Relaxed structures from a DFT study of interstitial O in amorphous In-Ga-Zn oxide (In:Ga:Zn = 3:1:2)

They can include metastable forms and reference structures, such as a clean host or a free molecule. Learned potentials proposed many of the starting structures, and made any amorphous part.

A periodic cell (Ga12In36O96Zn24), relaxed in HSE06:
168
Lattice="13.0442 0 0 0 13.0442 0 0 0 13.0442" pbc="T T T"
O 11.766 10.2 0.056
O 8.941 9.641 0.328
O 1.184 8.336 0.483
In 2.298 10.843 0.469
O 3.397 12.643 0.494
Ga 12.251 1.352 0.735
O 9.069 1.649 0.69
O 1.012 1.47 0.799
O 6.089 1.847 0.786
O 9.577 4.265 1.018
O 6.365 4.878 1.044
O 8.402 6.814 1.142
In 7.563 0.286 1.169
O 3.544 6.029 1.24
In 10.292 11.336 1.172
O 3.744 9.616 1.441
O 11.737 12.824 1.446
O 6.228 8.648 1.511
Ga 8.093 8.571 1.534
In 10.394 6.131 1.557
In 12.735 9.217 1.736
O 3.514 2.834 1.914
Ga 9.794 2.684 2.002
Zn 5.451 6.667 1.973
In 2.531 7.82 1.954
O 11.619 2.51 2.072
O 1.02 10.814 2.091
O 8.623 11.878 2.231
O 11.295 7.824 2.385
Zn 3.259 4.58 2.491
In 2.021 1.63 2.64
In 5.142 1.772 2.668
In 7.488 4.593 2.798
O 12.017 5.327 2.772
O 11.354 10.492 2.867
In 5.029 9.641 3.091
O 6.776 0.531 3.203
In 12.69 12.087 3.172
Ga 12.336 3.653 3.348
O 4.158 7.729 3.262
O 8.526 8.841 3.28
O 8.731 2.93 3.427
O 1.019 8.155 3.383
O 1.097 3.34 3.563
O 6.35 6.199 3.646
O 1.24 0.16 3.827
O 6.027 3.34 3.781
O 9.146 5.606 3.777
O 3.777 0.897 4.004
In 12.467 6.929 4.019
Zn 10.307 9.343 4.002
In 7.851 11.685 4.102
O 3.182 5.17 4.308
Zn 2.873 12.183 4.26
In 7.963 7.218 4.388
O 3.494 10.368 4.379
O 6.14 10.653 4.434
O 11.556 12.915 4.729
In 7.47 1.852 4.766
Zn 1.924 9.268 4.778
O 11.413 3.212 4.877
Zn 9.741 4.238 5.077
Zn 4.794 3.947 5.179
Ga 1.741 4.123 5.172
In 4.179 6.873 5.169
O 11.471 8.336 5.251
O 9.261 10.53 5.306
O 0.485 5.642 5.478
O 8.322 0.09 5.592
In 12.413 1.458 5.741
O 0.977 10.622 5.82
O 3.143 3.189 5.993
O 5.476 8.29 6.013
O 5.794 2.108 6.149
O 2.66 8.001 6.076
In 3.89 1.244 6.21
O 8.47 3.163 6.193
In 4.744 10.302 6.216
O 8.195 7.616 6.334
In 10.354 12.146 6.258
O 3.427 12.216 6.321
O 0.551 3.132 6.398
O 5.195 5.389 6.525
Zn 12.549 9.641 6.577
O 10.611 5.529 6.759
Zn 1.196 6.965 6.781
Zn 12.366 4.619 6.876
O 0.819 0.496 6.959
Zn 10.831 7.504 6.957
In 8.25 9.663 7.027
Ga 1.659 11.901 6.953
O 11.001 0.906 7.28
O 6.447 11.032 7.302
In 6.445 6.997 7.417
Zn 7.559 12.656 7.379
Zn 9.492 2.029 7.543
In 6.792 3.326 7.514
O 12.741 7.944 7.564
O 11.821 11.169 7.574
O 9.097 11.486 7.903
O 2.389 6.251 8.148
O 7.657 1.41 8.216
In 1.524 2.511 8.158
O 7.771 5.204 8.203
O 9.867 8.727 8.155
O 3.428 1.496 8.275
Zn 4.086 5.127 8.278
Ga 9.631 5.125 8.286
O 4.086 9.794 8.345
Zn 3.316 7.986 8.405
Zn 12.49 12.975 8.549
O 10.137 3.434 8.714
O 7.212 8.588 8.72
O 13.026 4.301 8.773
O 1.68 11.781 8.81
O 4.982 6.857 8.972
O 5.605 3.877 9.132
In 10.53 10.542 9.162
O 2.739 3.878 9.34
In 5.82 10.576 9.323
Zn 12.969 8.249 9.439
Zn 2.981 0.074 9.461
O 0.143 1.551 9.451
O 10.046 6.429 9.583
Ga 8.758 7.904 9.617
In 1.419 5.46 9.818
O 1.821 8.58 9.807
In 11.809 2.957 9.88
Zn 7.019 4.933 10.071
In 2.646 10.458 10.114
O 7.3 11.886 10.092
In 7.46 0.873 10.189
In 4.199 2.737 10.284
O 4.325 11.823 10.294
O 11.405 12.239 10.265
Zn 5.924 7.622 10.472
O 11.898 9.497 10.451
O 12.889 6.617 10.57
O 9.169 9.435 10.655
O 9.286 1.552 10.768
O 7.634 6.703 10.794
Ga 11.237 5.994 11.004
O 3.107 1.152 11.115
O 5.814 1.58 11.116
O 6.177 9.509 11.211
O 11.046 4.211 11.333
Ga 10.447 0.261 11.441
Zn 12.62 11.067 11.446
O 2.473 6.126 11.508
Zn 1.825 7.948 11.723
O 7.557 4.015 11.778
In 7.858 10.802 11.828
O 1.341 11.661 11.772
O 3.183 9.539 11.937
O 4.601 4.037 11.994
O 11.512 1.61 12.128
In 10.578 8.861 12.099
In 4.817 12.987 12.064
In 9.469 3.14 12.206
O 5.262 7 12.327
O 9.444 12.131 12.406
Zn 1.906 0.509 12.455
Ga 3.938 5.688 12.45
O 10.742 6.879 12.533
Zn 7.459 6.032 12.69
In 4.984 9.061 12.846
Ga 6.105 3.406 12.87
O 6.496 12.035 12.948

A periodic cell (Ga12In36O97Zn24, charge -1, net moment 1 μB), relaxed in r2SCAN:
169
Lattice="13.0442 0 0 0 13.0442 0 0 0 13.0442" pbc="T T T"
O 11.778 10.182 0.066
O 8.933 9.662 0.351
O 1.184 8.373 0.49
In 2.258 10.801 0.487
O 3.367 12.631 0.523
O 9.094 1.617 0.616
Ga 12.263 1.345 0.669
O 6.093 1.814 0.75
O 1.024 1.487 0.753
O 9.557 4.228 0.898
O 6.288 4.848 0.927
O 8.399 6.87 0.926
In 7.588 0.265 1.135
In 10.293 11.324 1.161
O 3.557 6.019 1.268
O 11.757 12.818 1.395
In 10.365 6.104 1.508
Ga 8.091 8.549 1.546
O 6.216 8.64 1.535
O 3.714 9.584 1.462
In 12.697 9.161 1.793
Ga 9.808 2.682 1.918
O 3.522 2.828 1.856
O 11.64 2.531 1.966
In 2.487 7.781 2
Zn 5.445 6.687 2.069
O 1.013 10.786 2.15
O 8.635 11.879 2.237
O 11.18 7.837 2.444
Zn 3.249 4.551 2.502
In 2.022 1.626 2.604
In 5.118 1.715 2.622
In 7.395 4.511 2.649
O 12.117 5.348 2.619
O 11.329 10.504 2.862
In 5.018 9.645 3.108
O 6.764 0.505 3.182
Ga 12.389 3.682 3.23
In 12.675 12.083 3.165
O 9.131 5.506 3.255
O 4.153 7.717 3.294
O 8.511 8.786 3.301
O 8.73 2.879 3.355
O 0.935 8.101 3.408
O 1.156 3.382 3.515
O 5.992 3.307 3.728
O 6.444 6.17 3.656
O 1.189 0.217 3.845
O 3.748 0.881 3.99
Zn 10.276 9.367 4
In 12.251 6.866 4.108
In 7.826 11.694 4.097
Zn 2.807 12.177 4.248
O 3.207 5.171 4.314
In 8.243 7.032 4.379
O 3.439 10.372 4.354
O 6.099 10.688 4.46
In 7.466 1.855 4.731
O 11.451 3.137 4.716
Zn 1.85 9.273 4.735
O 11.529 12.905 4.711
Zn 9.785 4.158 4.837
Zn 4.79 3.944 5.148
O 10.359 6.054 5.071
Ga 1.73 4.152 5.168
In 4.154 6.887 5.21
O 11.523 8.559 5.292
O 9.234 10.559 5.298
O 0.501 5.658 5.491
O 8.319 0.113 5.587
In 12.45 1.463 5.667
O 0.985 10.723 5.746
O 3.133 3.201 6.007
O 5.798 2.141 6.117
O 8.521 3.211 6.105
O 2.631 8.065 6.079
O 5.408 8.325 6.067
In 3.894 1.252 6.203
In 4.698 10.332 6.217
O 8.149 7.643 6.302
O 3.449 12.221 6.318
In 10.331 12.187 6.259
O 0.529 3.166 6.381
O 5.227 5.364 6.513
Zn 12.559 9.756 6.528
Zn 1.156 7.021 6.758
O 0.898 0.561 6.906
Zn 10.883 7.612 6.946
Ga 1.677 11.936 6.942
Zn 12.466 4.656 6.983
In 8.218 9.68 6.996
O 10.924 5.705 7.247
O 11.03 0.96 7.252
O 6.421 11.086 7.293
In 6.836 3.403 7.443
In 6.45 7.018 7.397
Zn 7.541 12.692 7.366
Zn 9.534 2.104 7.498
O 12.801 8.089 7.56
O 11.831 11.24 7.595
O 9.078 11.514 7.903
In 1.528 2.501 8.139
O 2.371 6.25 8.094
O 7.683 1.459 8.161
Zn 4.081 5.117 8.23
O 7.829 5.243 8.191
O 9.829 8.733 8.169
O 3.469 1.482 8.297
Zn 3.285 8 8.342
O 4.049 9.813 8.358
Ga 9.684 5.164 8.457
Zn 12.499 12.948 8.541
O 7.174 8.651 8.708
O 10.127 3.424 8.791
O 1.652 11.788 8.798
O 0.073 4.184 8.855
O 4.945 6.86 8.926
O 5.627 3.879 9.079
In 10.512 10.541 9.162
O 2.788 3.894 9.285
In 5.818 10.586 9.312
Zn 12.975 8.271 9.436
Zn 2.943 0.072 9.478
O 0.188 1.461 9.452
Ga 8.706 7.929 9.638
In 1.462 5.461 9.818
O 9.983 6.469 9.783
O 1.834 8.556 9.814
In 11.835 2.866 9.936
Zn 6.987 4.956 10.025
In 7.458 0.911 10.136
In 2.647 10.449 10.104
O 7.282 11.914 10.106
In 4.213 2.711 10.211
O 4.316 11.837 10.297
O 11.387 12.212 10.281
Zn 5.821 7.647 10.437
O 12.919 6.624 10.529
O 11.883 9.485 10.457
O 9.303 1.541 10.724
O 7.529 6.731 10.732
O 9.139 9.453 10.674
O 3.111 1.147 11.124
O 5.828 1.609 11.135
Ga 11.298 5.999 11.056
O 6.15 9.504 11.206
O 11.102 4.209 11.344
Ga 10.425 0.243 11.439
O 2.473 6.124 11.54
Zn 12.608 11.046 11.456
O 7.521 3.985 11.678
Zn 1.821 7.946 11.735
In 7.829 10.794 11.838
O 1.329 11.652 11.768
O 4.563 4.016 11.936
O 3.179 9.537 11.938
O 11.56 1.583 12.038
In 9.439 3.165 12.119
In 10.555 8.846 12.115
In 4.808 12.987 12.084
O 5.249 6.995 12.309
Zn 1.894 0.476 12.44
O 9.397 12.15 12.421
Ga 3.943 5.661 12.477
Zn 7.289 6.095 12.629
O 10.913 6.9 12.6
Ga 6.082 3.335 12.752
In 4.978 9.066 12.87
O 6.449 11.981 12.987

A periodic cell (Ga12In36O97Zn24, charge -1, net moment 1 μB), relaxed in HSE06:
169
Lattice="13.0442 0 0 0 13.0442 0 0 0 13.0442" pbc="T T T"
O 11.759 10.178 0.067
O 8.921 9.679 0.348
O 1.193 8.37 0.495
In 2.266 10.798 0.478
O 3.381 12.609 0.485
O 9.081 1.633 0.626
Ga 12.258 1.347 0.673
O 1.019 1.468 0.756
O 6.105 1.86 0.78
O 9.587 4.237 0.884
O 8.421 6.893 0.91
O 6.3 4.877 0.953
In 7.578 0.294 1.151
In 10.285 11.334 1.162
O 3.539 6.028 1.269
O 11.744 12.824 1.401
In 10.365 6.112 1.512
O 6.217 8.648 1.534
Ga 8.091 8.558 1.54
O 3.723 9.587 1.46
In 12.7 9.166 1.777
Ga 9.802 2.702 1.916
O 3.511 2.828 1.88
O 11.632 2.531 1.968
In 2.489 7.795 2
Zn 5.446 6.692 2.066
O 1.002 10.784 2.116
O 8.63 11.903 2.235
O 11.217 7.827 2.433
Zn 3.207 4.56 2.498
In 2.015 1.629 2.603
In 5.118 1.741 2.638
O 12.106 5.341 2.634
In 7.382 4.52 2.68
O 11.331 10.506 2.848
In 5.014 9.638 3.109
In 12.677 12.083 3.145
O 6.759 0.526 3.184
Ga 12.383 3.675 3.233
O 9.113 5.518 3.247
O 4.149 7.721 3.291
O 8.538 8.768 3.288
O 8.725 2.89 3.356
O 0.949 8.105 3.404
O 1.147 3.376 3.514
O 5.995 3.314 3.748
O 6.439 6.18 3.661
O 1.21 0.189 3.802
O 3.758 0.891 3.989
Zn 10.295 9.367 4.002
In 12.27 6.869 4.096
In 7.827 11.697 4.089
O 3.194 5.178 4.313
Zn 2.831 12.184 4.251
In 8.23 7.038 4.367
O 3.459 10.372 4.367
O 6.109 10.686 4.432
In 7.464 1.853 4.735
O 11.456 3.116 4.718
Zn 1.867 9.271 4.747
O 11.56 12.882 4.721
Zn 9.78 4.13 4.838
O 10.359 6.032 5.04
Zn 4.785 3.967 5.157
Ga 1.726 4.144 5.167
In 4.137 6.896 5.204
O 11.534 8.534 5.294
O 9.227 10.558 5.291
O 0.498 5.647 5.496
O 8.312 0.105 5.574
In 12.433 1.454 5.684
O 1.007 10.707 5.774
O 3.134 3.196 5.981
O 5.804 2.14 6.129
O 8.513 3.186 6.113
O 2.622 8.043 6.082
O 5.381 8.334 6.065
In 3.9 1.266 6.196
In 4.716 10.341 6.213
In 10.335 12.165 6.246
O 8.113 7.647 6.283
O 3.454 12.239 6.313
O 0.534 3.147 6.387
O 5.198 5.401 6.508
Zn 12.572 9.745 6.537
Zn 1.158 7.003 6.773
O 0.86 0.536 6.921
Ga 1.686 11.938 6.948
Zn 12.463 4.648 6.983
Zn 10.915 7.602 6.976
In 8.23 9.668 6.993
O 11.008 0.936 7.234
O 10.906 5.688 7.226
O 6.428 11.069 7.292
In 6.428 7.034 7.386
Zn 7.558 12.676 7.361
Zn 9.526 2.09 7.515
In 6.844 3.368 7.466
O 12.811 8.084 7.577
O 11.814 11.224 7.588
O 9.085 11.491 7.888
O 2.369 6.256 8.125
O 7.678 1.439 8.183
In 1.517 2.499 8.152
Zn 4.082 5.126 8.242
O 7.828 5.208 8.19
O 9.825 8.728 8.167
O 3.44 1.495 8.271
Ga 9.683 5.152 8.447
Zn 3.291 8.005 8.351
O 4.066 9.816 8.363
Zn 12.471 12.962 8.523
O 7.18 8.64 8.703
O 10.145 3.417 8.784
O 1.691 11.781 8.797
O 0.085 4.187 8.854
O 4.957 6.866 8.929
O 5.622 3.866 9.079
In 10.512 10.535 9.156
O 2.787 3.889 9.301
In 5.827 10.579 9.309
O 0.16 1.481 9.442
Zn 2.976 0.073 9.457
Zn 12.983 8.27 9.458
Ga 8.707 7.926 9.634
In 1.463 5.455 9.828
O 9.976 6.46 9.772
O 1.839 8.575 9.83
In 11.842 2.895 9.937
Zn 6.99 4.95 10.021
In 2.659 10.454 10.111
O 7.287 11.905 10.095
In 7.446 0.894 10.151
In 4.21 2.724 10.236
O 4.329 11.832 10.289
O 11.375 12.214 10.267
Zn 5.837 7.653 10.443
O 12.911 6.604 10.521
O 11.866 9.486 10.456
O 9.274 1.539 10.749
O 7.53 6.726 10.729
O 9.136 9.446 10.674
O 3.113 1.149 11.109
O 5.816 1.594 11.124
Ga 11.286 6.004 11.056
O 6.151 9.519 11.219
O 11.082 4.212 11.334
Ga 10.424 0.248 11.429
O 2.463 6.115 11.546
Zn 12.595 11.046 11.456
O 7.52 3.998 11.7
Zn 1.838 7.948 11.741
In 7.836 10.81 11.835
O 1.324 11.635 11.77
O 3.192 9.544 11.943
O 11.551 1.582 12.045
O 4.568 4.027 11.956
In 9.434 3.162 12.125
In 10.54 8.856 12.117
In 4.807 12.976 12.059
O 5.234 7.003 12.309
Zn 1.901 0.468 12.431
O 9.421 12.138 12.409
Ga 3.934 5.671 12.484
Zn 7.323 6.09 12.627
O 10.904 6.915 12.591
Ga 6.086 3.372 12.787
In 4.979 9.057 12.871
O 6.479 12.04 12.958

A periodic cell (Ga12In36O97Zn24, charge -1, net moment 1 μB), relaxed in HSE06:
169
Lattice="13.0442 0 0 0 13.0442 0 0 0 13.0442" pbc="T T T"
O 11.804 10.172 0.007
O 8.99 9.635 0.324
O 9.098 1.669 0.418
O 1.13 8.148 0.466
In 2.391 11.163 0.461
O 6.096 1.875 0.748
Ga 12.354 1.305 0.769
O 9.657 4.288 0.772
O 3.703 12.731 0.778
O 1.081 1.545 0.947
O 6.355 4.868 0.996
In 7.611 0.35 1.132
O 8.417 6.828 1.073
In 10.339 11.311 1.144
O 3.546 5.999 1.226
O 3.708 9.659 1.442
In 10.397 6.114 1.502
Ga 8.096 8.566 1.503
O 6.233 8.681 1.497
O 11.763 12.818 1.479
O 3.381 2.792 1.697
In 12.787 9.204 1.678
Ga 9.766 2.733 1.767
Zn 5.451 6.675 1.919
In 2.533 7.842 1.915
O 11.582 2.521 1.976
O 1.017 10.865 1.973
O 8.698 11.959 2.194
O 11.329 7.799 2.323
In 5.057 1.647 2.542
Zn 3.314 4.534 2.467
In 1.991 1.594 2.817
In 7.372 4.512 2.808
O 12.009 5.297 2.764
O 11.391 10.46 2.854
O 6.729 0.494 3.141
O 8.588 2.816 3.121
In 5.01 9.646 3.082
O 4.151 7.716 3.224
O 8.56 8.818 3.239
In 12.681 12.053 3.213
Ga 12.274 3.606 3.319
O 1.016 8.196 3.365
O 1.023 3.276 3.628
O 6.349 6.185 3.589
O 5.834 3.278 3.691
O 9.145 5.538 3.675
O 1.223 0.064 3.918
O 3.727 0.949 3.993
In 12.485 6.918 3.983
Zn 10.317 9.333 4
In 7.852 11.7 4.035
O 3.119 5.097 4.264
In 7.996 7.166 4.312
Zn 2.897 12.184 4.314
O 3.494 10.367 4.394
O 6.148 10.666 4.394
In 7.414 1.867 4.687
O 11.328 3.144 4.816
Zn 1.904 9.291 4.792
O 11.538 12.941 4.777
Zn 9.748 4.253 5.067
In 4.09 6.856 5.129
Ga 1.695 4.119 5.188
O 11.466 8.293 5.233
Zn 4.805 3.881 5.278
O 9.267 10.56 5.251
O 8.298 0.107 5.524
O 0.449 5.628 5.51
In 12.329 1.502 5.807
O 8.247 3.383 5.879
O 1.023 10.653 5.891
O 2.589 7.973 6.035
O 5.394 8.316 5.954
O 3.069 3.136 6.051
O 5.818 2.138 6.195
O 8.153 7.688 6.228
In 4.736 10.308 6.218
O 3.442 12.237 6.328
In 10.312 12.179 6.26
In 3.969 1.236 6.356
O 0.479 3.154 6.43
O 5.034 5.466 6.461
Zn 12.587 9.65 6.595
O 10.636 5.455 6.848
Zn 1.177 6.943 6.81
O 0.796 0.537 6.968
Zn 10.853 7.489 6.96
In 8.243 9.675 6.963
Ga 1.699 11.961 7.031
Zn 12.398 4.613 7.071
O 6.434 11.03 7.273
Zn 7.533 12.637 7.29
In 6.366 7.078 7.352
O 11.019 0.928 7.455
O 11.779 11.152 7.532
In 7.102 3.248 7.582
O 12.729 7.954 7.568
O 9.095 11.477 7.863
In 1.609 2.463 8.079
O 7.631 5.539 8.072
O 9.831 8.703 8.115
Zn 4.098 5.132 8.242
Ga 9.448 5.205 8.244
O 2.328 6.257 8.207
O 7.688 1.244 8.263
O 3.424 1.389 8.374
Zn 9.673 1.792 8.436
O 4.088 9.805 8.351
Zn 3.279 7.975 8.51
Zn 12.526 12.89 8.53
O 7.179 8.653 8.688
O 9.049 3.538 8.819
O 0.045 4.058 8.913
O 1.541 11.801 8.869
O 5.689 3.822 9.025
O 4.947 6.881 8.977
In 10.522 10.497 9.131
O 2.846 3.863 9.262
In 5.858 10.552 9.335
Zn 13.04 8.206 9.447
O 10.016 6.43 9.549
O 0.466 1.349 9.594
Ga 8.708 7.902 9.581
O 1.847 8.684 9.824
Zn 7.03 4.955 9.944
In 1.502 5.354 9.925
In 4.272 2.527 10.01
In 2.763 10.566 10.05
O 7.439 11.749 10.05
In 7.437 0.705 10.24
O 11.475 12.195 10.213
Zn 1.83 0.198 10.407
O 11.909 9.45 10.412
O 4.447 11.793 10.404
O 12.892 6.52 10.465
Zn 5.9 7.604 10.483
O 9.387 1.434 10.578
In 12.574 2.856 10.614
O 9.194 9.393 10.641
O 7.622 6.702 10.757
Ga 11.234 5.938 10.903
O 5.84 1.563 11.09
O 11.025 4.12 11.126
O 6.209 9.464 11.248
Ga 10.535 0.209 11.402
O 3.118 1.325 11.374
O 2.613 6.29 11.422
Zn 12.7 10.978 11.39
O 1.396 11.703 11.639
O 1.254 3.585 11.711
O 7.473 4.033 11.693
Zn 1.904 8.07 11.729
In 7.903 10.756 11.838
In 9.368 3.188 11.949
O 4.463 3.951 12.028
O 3.169 9.663 11.974
O 11.72 1.492 12.084
In 10.615 8.808 12.066
In 4.792 13.004 12.098
Ga 3.955 5.679 12.437
O 5.295 6.992 12.37
O 9.55 12.085 12.358
O 10.772 6.819 12.452
Zn 7.43 6.042 12.656
Ga 6.055 3.414 12.802
In 4.953 9.088 12.846
O 6.63 12.143 12.834
Zn 2.517 2.325 12.908

A periodic cell (Ga12In36O97Zn24, charge -2), relaxed in r2SCAN:
169
Lattice="13.0442 0 0 0 13.0442 0 0 0 13.0442" pbc="T T T"
O 11.832 10.169 0.005
O 9.013 9.617 0.328
O 9.096 1.651 0.395
O 1.12 8.137 0.459
In 2.403 11.2 0.498
O 6.077 1.828 0.709
Ga 12.363 1.295 0.752
O 9.638 4.274 0.775
O 1.096 1.523 0.855
O 3.754 12.745 0.911
O 6.337 4.821 0.975
In 7.618 0.331 1.128
O 8.382 6.809 1.1
In 10.353 11.299 1.139
O 3.557 5.989 1.223
In 10.38 6.097 1.529
Ga 8.098 8.564 1.506
O 6.239 8.716 1.51
O 3.69 9.662 1.455
O 11.775 12.808 1.475
O 3.377 2.805 1.647
In 12.787 9.192 1.696
Ga 9.769 2.707 1.754
Zn 5.456 6.666 1.898
In 2.535 7.821 1.911
O 11.587 2.505 1.967
O 1.027 10.864 2.011
O 8.71 11.942 2.196
O 11.294 7.804 2.356
In 5.012 1.582 2.493
Zn 3.349 4.508 2.464
In 1.994 1.584 2.73
In 7.367 4.478 2.783
O 12.019 5.293 2.758
O 11.389 10.45 2.866
O 6.708 0.455 3.13
O 8.572 2.768 3.095
In 5.007 9.658 3.093
O 4.167 7.71 3.216
In 12.681 12.048 3.232
Ga 12.275 3.596 3.308
O 8.54 8.833 3.25
O 1.003 8.192 3.355
O 1.023 3.259 3.607
O 6.339 6.158 3.575
O 5.806 3.245 3.664
O 9.163 5.523 3.651
O 1.21 0.105 3.917
O 3.713 0.938 4.008
In 12.484 6.902 4.011
Zn 10.312 9.31 3.996
In 7.849 11.686 4.037
O 3.108 5.104 4.242
In 7.992 7.145 4.302
Zn 2.869 12.183 4.305
O 3.462 10.366 4.386
O 6.134 10.667 4.437
In 7.381 1.857 4.671
O 11.306 3.136 4.795
Zn 1.874 9.288 4.78
O 11.512 12.949 4.758
Zn 9.761 4.267 5.083
In 4.079 6.85 5.125
Ga 1.692 4.111 5.17
O 11.461 8.301 5.248
O 9.275 10.55 5.249
Zn 4.812 3.865 5.266
O 8.294 0.11 5.525
O 0.458 5.635 5.522
In 12.341 1.506 5.782
O 8.211 3.428 5.828
O 5.392 8.316 5.95
O 0.987 10.665 5.857
O 3.076 3.15 6.043
O 2.557 7.966 6.007
O 5.809 2.129 6.196
O 8.167 7.671 6.224
In 4.702 10.304 6.236
In 3.942 1.227 6.346
O 3.423 12.207 6.333
In 10.311 12.184 6.266
O 0.474 3.162 6.405
O 5.033 5.455 6.463
Zn 12.575 9.636 6.589
O 10.644 5.45 6.83
Zn 1.198 6.921 6.863
O 0.801 0.542 6.954
Zn 10.847 7.481 6.968
In 8.234 9.675 6.957
Ga 1.674 11.951 7.031
Zn 12.422 4.629 7.114
O 6.417 11.041 7.281
Zn 7.516 12.641 7.286
In 6.366 7.074 7.354
O 11.031 0.922 7.454
O 11.791 11.151 7.531
In 7.115 3.253 7.571
O 12.725 7.946 7.571
O 9.086 11.483 7.866
In 1.59 2.481 8.089
O 7.656 5.557 8.086
O 9.833 8.702 8.108
O 7.7 1.243 8.249
Zn 4.07 5.145 8.222
Ga 9.476 5.204 8.259
O 2.306 6.284 8.297
O 3.403 1.353 8.379
O 4.079 9.786 8.385
Zn 9.707 1.784 8.458
Zn 12.537 12.904 8.548
Zn 3.272 7.956 8.646
O 7.183 8.66 8.685
O 9.059 3.526 8.792
O 0.06 4.055 8.894
O 1.51 11.806 8.872
O 5.713 3.819 9.023
O 4.965 6.865 9.002
In 10.526 10.498 9.134
O 2.894 3.872 9.188
In 5.86 10.554 9.349
Zn 0.007 8.176 9.446
O 10.053 6.443 9.545
O 0.454 1.338 9.604
Ga 8.717 7.893 9.576
Zn 7.019 4.967 9.941
O 1.824 8.741 9.856
In 4.266 2.529 9.998
O 7.465 11.74 10.047
In 1.532 5.257 10.086
In 2.771 10.618 10.067
In 7.424 0.703 10.23
O 11.485 12.186 10.219
Zn 1.835 0.245 10.432
O 11.93 9.446 10.411
O 4.474 11.834 10.434
O 12.919 6.534 10.502
Zn 5.906 7.59 10.509
O 9.387 1.42 10.553
O 9.201 9.387 10.64
In 12.668 2.896 10.712
O 7.641 6.703 10.761
Ga 11.263 5.927 10.918
O 5.862 1.616 11.112
O 11.003 4.117 11.068
O 6.219 9.447 11.244
Ga 10.535 0.206 11.396
O 3.138 1.328 11.41
O 2.751 6.412 11.363
Zn 12.729 10.972 11.382
O 1.203 3.766 11.693
O 7.478 4.043 11.679
Zn 1.89 8.109 11.735
O 1.4 11.745 11.666
In 7.909 10.742 11.843
In 9.38 3.182 11.925
O 4.463 3.967 11.985
O 3.175 9.705 11.989
O 11.685 1.503 12.09
In 10.641 8.789 12.06
In 4.778 0.028 12.163
Ga 3.989 5.694 12.439
O 5.363 6.992 12.432
O 9.545 12.083 12.36
O 10.755 6.794 12.471
Zn 2.341 2.576 12.737
Zn 7.423 6.019 12.662
Ga 6.046 3.371 12.751
O 6.608 12.109 12.846
In 4.96 9.114 12.858
